First-principles data

crystal & space group & system & functional & remark & result & measured \\
\hline
PuGa2 & P6/mmm & - & DFT-r2SCAN & - & cell volume per atom 22 A^3/atom & - \\
Cs3OBr & P63/mmc & - & DFT-HSE06 & - & theoretical E_gap 3.0 eV & - \\
europium(III) fluoride & Pnma & - & DFT-r2SCAN & - & elastic constant C11 204 GPa; elastic constant C12 90.3 GPa; elastic constant C13 106 GPa; elastic constant C22 233 GPa; elastic constant C23 62.8 GPa; elastic constant C33 157 GPa & - \\
CsAgInF6 & Imma & - & DFT-r2SCAN & - & ΔH_f -2.4 eV per atom & - \\
Rb2PmUTe4 & P2/m & - & r2SCAN+rVV10 & - & U site magnetic moment without 4f moments 2.82 μ_B & - \\
Sc2Mg3 & P4/mmm & - & DFT-r2SCAN & - & elastic constant C11 65.5 GPa; elastic constant C12 41.2 GPa; elastic constant C13 41.5 GPa; elastic constant C33 60.9 GPa; elastic constant C44 53.9 GPa; elastic constant C66 57.0 GPa & - \\
TiRh6Ir & Fm-3m & - & DFT-r2SCAN & - & elastic constant C11 439 GPa; elastic constant C12 201 GPa; elastic constant C44 202 GPa & - \\
Sc5Mg2Rh2Ga & P4/mbm & - & DFT-r2SCAN & - & volume-normalised absorption cross-section of a small spherical particle in water over 400–700 nm 19 μm²/μm³; volume-normalised absorption cross-section of a small spherical particle in water over 700–1350 nm 6.9 μm²/μm³ & - \\
LaMg4Ni & Pmma & - & DFT-r2SCAN & - & d_NN(Mg–Ni) 2.63 Å; d_NN(La–Ni) 2.69 Å & - \\
Ag2Cr2SbS6 & C2/m & - & DFT-r2SCAN & - & elastic constant C11 110 GPa; elastic constant C12 28.2 GPa; elastic constant C13 26.1 GPa; elastic constant C22 102 GPa; elastic constant C23 24.5 GPa; elastic constant C33 147 GPa & - \\
cubic diamond (carbon) & - & - & DFT-r2SCAN & - & energy above hull (E_hull) 113 meV atom⁻¹; cohesive energy of the solid 7.50 eV per atom; theoretical density 3.54 g/cm^3 & cohesive energy = 7.35 eV per atom (diamond, single crystal), density = 3.513 g/cm³ (diamond, 293 K, gem quality) \\
Ag2CuInF6 & P21/c & - & DFT-r2SCAN & - & cell volume per atom 14 A^3/atom & - \\
Th2Ga & I4/mcm & - & DFT-r2SCAN & - & G-modulus 32.7 GPa; modulus of elasticity in tension 85.3 GPa; Poisson's ratio (μ) 0.30; theoretical density 10.6 g/cm^3; incompressibility K 72.4 GPa; universal anisotropy index (5G_V/G_R + K_V/K_R − 6) 0.36 & - \\
Mg2CuAu3 & Cmmm & - & DFT-r2SCAN & - & reflectivity at 450 nm 73 %; reflectivity at 550 nm 79 %; reflectivity at 633 nm 79 %; reflectivity at 650 nm 79 % & - \\
SnCN2 & P63/mmc & - & DFT-r2SCAN & - & theoretical electronic band gap E_g with SOC included 0.00 eV & - \\
Sr2CoGaO5 & Cmc21 & - & r2SCAN+U & - & d_NN(Co–O) 1.79 Å; d_NN(Ga–O) 1.82 Å; d_NN(Sr–O) 2.50 Å & - \\
MnAl5 & Pmma & - & DFT-r2SCAN & - & fractional change in magnetic moment per fractional change in volume 1.79; incompressibility K 83.9 GPa & - \\
Y2CoAl4Ge2 & I4/mmm & - & DFT-r2SCAN & - & ΔH_f -0.7 eV per atom & - \\
C11H18O3 & P21 & - & r2SCAN+rVV10 & - & mean Bader basin volume V_Bader of C 8.6 Å^3; mean Bader basin volume V_Bader of H 6.4 Å^3; mean Bader basin volume V_Bader of O 15.7 Å^3 & - \\
C11H13NO & P21 & - & r2SCAN+rVV10 & - & bulk modulus divided by modulus of rigidity 2.22; longitudinal wave velocity 3.82 km/s; shear sound velocity 2.03 km/s; mean sound velocity v_m 2.26 km/s; Debye temperature 330 K; minimum lattice contribution to the thermal conductivity 1.0 W/(m·K) & - \\
Ru3Ga2Al & Cmmm & - & DFT-r2SCAN & metallic, and in good metals electrons carry most of the heat & bulk modulus divided by modulus of rigidity 2.06; longitudinal wave velocity 6.19 km/s; shear sound velocity 3.36 km/s; mean sound velocity v_m 3.75 km/s; Debye temperature 470 K; minimum lattice contribution to the thermal conductivity 1.3 W/(m·K) & - \\
RhSnSb & P21/c & - & DFT-r2SCAN & - & interband part of Im ε(ω) at a photon energy of 0.5 eV 41; interband part of Im ε(ω) at a photon energy of 0.75 eV 24; interband part of Im ε(ω) at a photon energy of 1 eV 13; interband part of Im ε(ω) at a photon energy of 1.25 eV 9.3; interband part of Im ε(ω) at a photon energy of 1.5 eV 11; interband part of Im ε(ω) at a photon energy of 2 eV 18 & - \\
Y8Zn2Ga & C2/m & - & DFT-r2SCAN & - & 4d orbital population per Y atom (occupied states) 2.2; E_F-referenced center of mass of the occupied Y 4d partial DOS -1.31 eV; 3d orbital population per Zn atom (occupied states) 9.9; E_F-referenced center of mass of the occupied Zn 3d partial DOS -7.33 eV; 4s orbital population per Ga atom (occupied states) 1.2; E_F-referenced center of mass of the occupied Ga 4s partial DOS -6.41 eV & - \\
BaPd2SnSb & P21/m & - & DFT-r2SCAN & - & d_NN(Pd–Sb) 2.68 Å; d_NN(Pd–Sn) 2.74 Å; d_NN(Ba–Pd) 3.41 Å & - \\
potassium thiogallate & C2/c & - & r2SCAN shifted to the HSE06 gap & - & RI (λ = 589 nm, ⊥ ab plane) 2.10; refractive index at 589 nm for light polarized along b 2.12; index of refraction for a-polarized light (589 nm) 2.12 & - \\
W & Im-3m & - & DFT-r2SCAN & - & elastic constant C11 557 GPa; elastic constant C12 204 GPa; elastic constant C44 153 GPa & C11 = 523.3 GPa (single crystal, 300 K, adiabatic), C12 = 204.37 GPa (cubic, single crystal, 297 K), C44 = 151.4 GPa (bcc, single crystal, 298 K) \\
o-phosphorus pentoxide & - & - & DFT-r2SCAN & - & ΔH_f -2.1 eV per atom & formation enthalpy = -3096 kJ/mol for P4O10 (orthorhombic, 298 K) \\
K9Sm3Si12O32F2 & P-1 & - & DFT-r2SCAN & 4f levels left out & theoretical E_gap 5.3 eV & - \\
W5Mo7 & C2/m & - & DFT-r2SCAN & - & ρ × λ (worst axis) 8.54 ×10⁻¹⁶ Ω m² & - \\
NaEuP3O9 & P-1 & 151Eu Mössbauer spectrum & DFT-r2SCAN & - & europium isomer shift referenced to EuF3 -14.9 mm/s; Eu quadrupole interaction eQV_zz 15.81 mm/s; electric field gradient V_zz at Eu 12.6 ×10²¹ V/m²; η_Q(Eu) 0.30 & - \\
PrOs2 & P63/mmc & - & DFT-r2SCAN & - & D(E_F) 0.97 per eV per atom & - \\
Ca2Pt4AgSi3 & P-4m2 & - & DFT-r2SCAN & - & volume-normalised absorption cross-section of a small spherical particle in water over 400–700 nm 25 μm²/μm³; volume-normalised absorption cross-section of a small spherical particle in water over 700–1350 nm 6.0 μm²/μm³ & - \\